Calculated properties

- Hf solute at the Σ5(210)[001] STGB in bcc Mo, substitutional at the most compressed Mo site, one solute per 0.89 nm²: DFT-r2SCAN (remark: this method missed its lab check) segregation energy from a substitutional site in bulk Mo (negative if bound) 0.08 eV